At the PBEsol ΔSCF on HSE06 geometries level, an O atom (bonded to 3 Al at 1.82 to 1.96 Å; 4.5 Å from the defect's centre; 5.3 Å into the amorphous Al2O3 from the interface) at an O vacancy (charge 0; 5.1 Å into the amorphous Al2O3 from the interface) in a stack of a-Al2O3-coated a-InGaZn4O7 (remark: atoms' shifts narrowly missed their lab check; one small model of the interface) shows a core-level O 1s binding-energy shift (relative to the mean line inside the amorphous Al2O3 without the defect) of -0.02 eV, an initial-state part of the O 1s shift (relative to the mean line inside the amorphous Al2O3 without the defect) of 0.19 eV and a final-state (screening) part of the O 1s shift (relative to the mean line inside the amorphous Al2O3 without the defect) of -0.21 eV.
At the r2SCAN ΔSCF on HSE06 geometries level, an O atom (bonded to 3 Zr at 2.08 to 2.19 Å; 2.8 Å from the defect's centre; 4.0 Å into the amorphous ZrO2 from the interface) at an O vacancy (charge +2; 5.5 Å into the amorphous ZrO2 from the interface) in a stack of a-ZrO2-coated a-Al2O3 (remark: atoms' shifts narrowly missed their lab check; one small model of the interface; includes a wider rearrangement of the stack) shows a core-level O 1s binding-energy shift (relative to the same atom without the defect) of 0.06 eV.
At the r2SCAN ΔSCF level, Ti replacing Ge in hexagonal germanium dioxide (charge 0, atom: O with 1 Ge at 1.74 Å and 1 Ti at 1.81 Å, 1.8 Å from the defect) (remark: such values missed their lab check) shows a core-level O 1s binding-energy shift (relative to the perfect crystal) of -0.65 eV, an initial-state part of the O 1s shift (relative to the perfect crystal) of -0.34 eV and a final-state (screening) part of the O 1s shift (relative to the perfect crystal) of -0.31 eV.
According to HSE06 ΔSCF, an O atom (bonded to 1 H at 0.98 Å and 2 Al at 1.80 to 1.81 Å; bonded to the added H; 0.5 Å into the amorphous SiO2 from the interface) at interstitial H (charge +1; 1.5 Å into the amorphous SiO2 from the interface) in a stack of amorphous Al2O3 on amorphous SiO2 (remark: atoms' shifts narrowly missed their lab check; one small model of the interface; includes a wider rearrangement of the stack; includes this model's interface dipole) has a core-level O 1s binding-energy shift (relative to the mean line inside the amorphous Al2O3 without the defect) of 2.69 eV.
At the r2SCAN ΔSCF level, a random atom in amorphous In-Zn oxide (In:Zn = 5:1) (defect-free) (remark: not checked against measurements; a learned potential made the glass) shows a core-level O 1s binding-energy shift (relative to its element's mean in the defect-free film, mean over the 16 sites where it's bonded to 3 In and 1 Zn) of 0.04 eV, a core-level O 1s binding-energy shift (relative to its element's mean in the defect-free film, mean over the 18 sites where it's bonded to 4 In) of 0.14 eV, a core-level Zn 2p binding-energy shift (relative to its element's mean in the defect-free film, mean over 14 sites) of 0.04 eV, a core-level Zn 2p binding-energy shift (relative to its element's mean in the defect-free film, lowest of 14 sites) of -0.31 eV, a core-level Zn 2p binding-energy shift (relative to its element's mean in the defect-free film, highest of 14 sites) of 0.46 eV and a scatter (1σ) of the core-level Zn 2p binding-energy shift (over 14 sites) of 0.21 eV.
At the LAK ΔSCF on r2SCAN geometries level, an O atom (neighbours Zn at 2.03 Å (which has 4 O), In at 2.18 Å (4 O), In at 2.42 Å (5 O), In at 2.42 Å (6 O); 2.07 Å from the defect) at an O vacancy (charge +2; the missing O was bonded to 1 In and 2 Zn; nearest metals Zn at 2.0 Å, Zn at 2.1 Å, In at 2.2 Å, Zn at 3.4 Å and Zn at 3.6 Å) in non-crystalline In-Zn oxide of metal composition In:Zn = 1:1 (remark: not checked against measurements; a learned potential made the glass; without the cell's charged background, about 0.2 eV higher per unit of positive charge) shows a core-level O 1s binding-energy shift (relative to its element's mean in the defect-free film) of 0.22 eV.
According to r2SCAN ΔSCF on r2SCAN+rVV10 geometries, an O atom (bonded to C, and to Pt of the surface; accepting an H bond from O) of intact adsorbed acetylacetone (enol) on pristine Pt(111) (coverage 0.94 × 10¹⁴ cm⁻²) (remark: not checked against measurements) has a core-level O 1s binding-energy shift (relative to O bonded to C in gaseous Hacac, after adding the adsorbate-free surface's work function) of -1.20 eV, an initial-state part of the O 1s shift (relative to O bonded to C in gaseous Hacac, after adding the adsorbate-free surface's work function) of 2.00 eV and a final-state (screening) part of the O 1s shift (relative to O bonded to C in gaseous Hacac, after adding the adsorbate-free surface's work function) of -3.20 eV.
At the r2SCAN ΔSCF level, an O atom (neighbours Ga at 1.80 Å (which has 4 O), Zn at 1.91 Å (5 O), Zn at 1.92 Å (4 O)) in amorphous In-Ga-Zn-O (In:Ga:Zn = 3:2:1) (pristine, quenched model 5) (remark: not checked against measurements; a learned potential made the glass) shows a core-level O 1s binding-energy shift (relative to its element's mean in the defect-free film) of 0.07 eV.
According to LAK ΔSCF on r2SCAN geometries, an O atom (neighbours Zn at 1.97 Å (which has 4 O), In at 2.20 Å (3 O), In at 2.23 Å (6 O), In at 2.41 Å (6 O); 2.62 Å from the defect) at an O vacancy (charge 0; the missing O was bonded to 1 In and 2 Zn; nearest metals In at 1.3 Å, Zn at 1.7 Å, Zn at 2.7 Å, Zn at 2.8 Å and Zn at 3.2 Å) in amorphous In-Ga-Zn oxide (In:Ga:Zn = 5:1:6) (remark: not checked against measurements; a learned potential made the glass; includes a lasting rearrangement of the glass) has a core-level O 1s binding-energy shift (relative to its element's mean in the defect-free film) of 0.14 eV.
According to PBEsol ΔSCF on HSE06 geometries, an O atom (bonded to 2 Zn at 1.85 to 1.87 Å and 1 In at 2.01 Å; 3.8 Å from the defect's centre; at the interface) at an O vacancy with added F (charge +1; 0.8 Å into the amorphous InGaZnO4 from the interface) in a stack of a-HfO2-coated a-InGaZnO4 (remark: atoms' shifts narrowly missed their lab check; one small model of the interface; includes a wider rearrangement of the stack; atoms move off their sites) has a core-level O 1s binding-energy shift (relative to the mean line inside the atom's own layer without the defect) of -0.31 eV, an initial-state part of the O 1s shift (relative to the mean line inside the atom's own layer without the defect) of -0.39 eV and a final-state (screening) part of the O 1s shift (relative to the mean line inside the atom's own layer without the defect) of 0.08 eV.
At the HSE06 ΔSCF level, an O atom (bonded to 3 Si at 1.71 to 1.90 Å; 2.3 Å from the defect's centre; 0.5 Å into the 4H-SiC from the interface) at a Si vacancy (charge +2; 2.2 Å into the 4H-SiC from the interface) in a stack of heterostructure of SiO2 on 4H-SiC with (11-20) substrate orientation (remark: atoms' shifts narrowly missed their lab check; one small model of the interface; includes a wider rearrangement of the stack; atoms move off their sites) shows a core-level O 1s binding-energy shift (relative to the same atom without the defect) of 2.42 eV.
At the r2SCAN ΔSCF level, an O atom (neighbours Ga at 1.81 Å (which has 4 O), Zn at 1.90 Å (4 O), Zn at 2.00 Å (3 O); 3.02 Å from the defect) at an O vacancy (charge 0; the missing O was bonded to 2 In, 1 Ga and 1 Zn; nearest metals Zn at 1.4 Å, In at 1.8 Å, In at 2.3 Å, Ga at 2.7 Å and Ga at 3.8 Å) in amorphous In-Ga-Zn-O (In:Ga:Zn = 2:3:1) (remark: not checked against measurements; a learned potential made the glass) shows a core-level O 1s binding-energy shift (relative to its element's mean in the defect-free film) of -0.29 eV.
According to PBEsol ΔSCF on r2SCAN+rVV10 geometries, an O atom (in C5H13InNO; bonded to H and In, and to Zn of the surface; accepting an H bond from O) of the adsorbed product of the step O-InMe(dmp)* + H2O → O-In(OH)(dmp)* + CH4 (earlier: InMe2(dmp) binds at O-H and loses Me as CH4; dmp = 3-dimethylaminopropyl) on hydroxylated wurtzite ZnO(0001), with 5.6 bridging OH per nm² (coverage 0.92 per nm²) (remark: not checked against measurements; the slab has an unscreened polarization field; the product may have lower forms) has a core-level O 1s binding-energy shift (relative to O bonded to 2 H in gaseous H2O) of -5.76 eV.
According to HSE06 ΔSCF on r2SCAN geometries, the O atom (of those within 4 Å) whose 1s level changes most at an O vacancy (charge 0) in amorphous In-Ga-Zn-O (In:Ga:Zn = 2:1:2) (remark: not checked against measurements; a learned potential made the glass; some sites may ionize in a larger cell; some sites include a lasting rearrangement of the glass) has a core-level O 1s binding-energy shift (relative to its element's mean in the defect-free film, mean over 27 sites) of -0.01 eV, a core-level O 1s binding-energy shift (relative to its element's mean in the defect-free film, lowest of 27 sites) of -0.53 eV, a core-level O 1s binding-energy shift (relative to its element's mean in the defect-free film, highest of 27 sites) of 0.50 eV, a scatter (1σ) of the core-level O 1s binding-energy shift (over 27 sites) of 0.27 eV and a core-level O 1s binding-energy shift (relative to its element's mean in the defect-free film, mean over the 5 sites where it's bonded to 2 In, 1 Ga and 1 Zn) of 0.04 eV.
At the PBEsol ΔSCF on HSE06 geometries level, an O atom (bonded to 4 Ga at 1.97 to 2.19 Å; 0.1 Å from the defect's centre; 1.5 Å into the GaN from the interface at the Ga face (0001) of GaN) at an N vacancy (charge +1; 1.5 Å into the GaN from the interface at the Ga face (0001) of GaN) in a stack of GaN(0001) with an overlayer of Al2O3 (remark: atoms' shifts narrowly missed their lab check; one small model of the interface; the glass has partly ordered; includes a wider rearrangement of the stack; atoms move off their sites) shows a core-level O 1s binding-energy shift (relative to the same atom without the defect) of 0.40 eV, an initial-state part of the O 1s shift (relative to the same atom without the defect) of 1.50 eV and a final-state (screening) part of the O 1s shift (relative to the same atom without the defect) of -1.10 eV.
According to HSE06 ΔSCF on r2SCAN geometries, Ni replacing Ga in β-gallium oxide [C2/m] (charge +1, on the Ga site with 6 O at 1.94 to 2.07 Å, atom: O with 2 Ga at 1.88 to 1.99 Å and 1 Ni at 1.89 Å, 1.9 Å from the defect) (remark: such values missed their lab check) has a core-level O 1s binding-energy shift (relative to the same site in the perfect crystal) of 0.53 eV and a core-level O 1s binding-energy shift (relative to the mean over O's sites in the perfect crystal) of 0.30 eV.
At the r2SCAN ΔSCF level, an O atom (neighbours Ga at 1.89 Å (which has 5 O), In at 2.14 Å (6 O), In at 2.18 Å (6 O), In at 2.48 Å (6 O)) in amorphous In-Ga-Zn-O (In:Ga:Zn = 2:1:1) (pristine, quenched model 8) (remark: not checked against measurements; a learned potential made the glass) shows a core-level O 1s binding-energy shift (relative to its element's mean in the defect-free film) of -0.07 eV.
At the r2SCAN ΔSCF on r2SCAN+rVV10 geometries level, an O atom (bonded to C and Si, and to Si of the surface) of intact adsorbed SiPh(OMe)3 on dried amorphous SiO2, with strained, exposed Si and 1.4 free OH per nm² (coverage 0.69 per nm²) (remark: not checked against measurements; one small patch, and a learned potential made the glass; the surface is metastable, as it has a lower form; at best metastable, as a reacted form is lower) shows a core-level O 1s binding-energy shift (relative to O bonded to C and Si in gaseous SiPh(OMe)3) of 2.18 eV, an initial-state part of the O 1s shift (relative to O bonded to C and Si in gaseous SiPh(OMe)3) of 3.22 eV and a final-state (screening) part of the O 1s shift (relative to O bonded to C and Si in gaseous SiPh(OMe)3) of -1.04 eV.
According to PBEsol ΔSCF on r2SCAN+rVV10 geometries, an O atom (bonded to C, and to Hf of the surface) of intact adsorbed CO2 on clean monoclinic HfO2(001) surface (coverage 0.95 × 10¹⁴ cm⁻²) (remark: not checked against measurements; the surface is metastable, as it has a lower form) has a core-level O 1s binding-energy shift (relative to O bonded to C in gaseous CO2) of -3.38 eV.
At the LAK ΔSCF on r2SCAN geometries level, the O atom (of those within 4 Å) whose 1s level changes most at an O vacancy holding one H (charge -1; with two electrons trapped on metals) in amorphous In-Ga-Zn oxide (In:Ga:Zn = 1:4:1) (remark: not checked against measurements; a learned potential made the glass; without the cell's charged background, about 0.2 eV higher per unit of positive charge; some sites may ionize in a larger cell; some sites include a lasting rearrangement of the glass; most sites are probably less stable than at charge +1) shows a core-level O 1s binding-energy shift (relative to its element's mean in the defect-free film, mean over 26 sites) of -0.35 eV, a core-level O 1s binding-energy shift (relative to its element's mean in the defect-free film, lowest of 26 sites) of -1.24 eV, a core-level O 1s binding-energy shift (relative to its element's mean in the defect-free film, highest of 26 sites) of 0.93 eV, a core-level O 1s binding-energy shift (relative to its element's mean in the defect-free film, mean over the 5 sites where it's bonded to 2 Ga and 1 Zn) of -0.42 eV, a core-level O 1s binding-energy shift (relative to its element's mean in the defect-free film, mean over the 4 sites where it's bonded to 3 Ga) of 0.08 eV and a core-level O 1s binding-energy shift (relative to its element's mean in the defect-free film, mean over the 6 sites where it's bonded to 1 In and 2 Ga) of -0.47 eV.
At the HSE06 ΔSCF on r2SCAN+rVV10 geometries level, an O atom (bonded to H and C, and to Ti of the surface) of intact adsorbed BuOH on OH-terminated anatase TiO2(001) (4.7 terminal OH nm⁻²) (coverage 0.78 × 10¹⁴ cm⁻²) (remark: not checked against measurements; the real surface's full reconstruction is left out) shows a core-level O 1s binding-energy shift (relative to O bonded to H and C in gaseous BuOH) of 0.50 eV.
According to r2SCAN ΔSCF on HSE06 geometries, an O atom (bonded to 1 H at 0.96 Å, 1 Si at 1.68 Å and 1 Hf at 2.24 Å; bonded to the added H; 1.6 Å into the amorphous SiO2 from the interface) at interstitial H (charge +1; 2.0 Å into the amorphous SiO2 from the interface) in a stack of amorphous Hf0.5Zr0.5O2 on amorphous SiO2 (remark: atoms' shifts narrowly missed their lab check; one small model of the interface; not converged with the cell's size) has a core-level O 1s binding-energy shift (relative to the same atom without the defect) of 3.59 eV.
According to r2SCAN ΔSCF, an O atom (neighbours Ga at 1.85 Å (which has 4 O), Ga at 1.93 Å (5 O), Ga at 1.93 Å (5 O); 3.09 Å from the defect) at an O vacancy (charge 0; the missing O was bonded to 3 Ga; nearest metals Ga at 1.6 Å, Ga at 1.7 Å, Ga at 2.3 Å, Ga at 2.9 Å and Ga at 3.1 Å) in amorphous In-Ga oxide (In:Ga = 1:2) (remark: not checked against measurements; a learned potential made the glass) has a core-level O 1s binding-energy shift (relative to its element's mean in the defect-free film) of 0.19 eV.
According to r2SCAN ΔSCF, an O atom (neighbours Ga at 1.90 Å (which has 4 O), Ga at 1.93 Å (4 O), Ga at 1.97 Å (4 O); 1.5 Å from the defect) at an O vacancy (charge +2; the missing O was bonded to 3 Ga; nearest metals Ga at 1.4 Å, Ga at 2.2 Å, Ga at 2.4 Å, Ga at 3.4 Å and Ga at 3.5 Å) in amorphous In-Ga oxide (In:Ga = 1:5) (remark: not checked against measurements; a learned potential made the glass; the structure isn't a minimum in HSE06; includes a lasting rearrangement of the glass; without the cell's charged background, about 0.2 eV higher per unit of positive charge) has a core-level O 1s binding-energy shift (relative to its element's mean in the defect-free film) of 0.80 eV.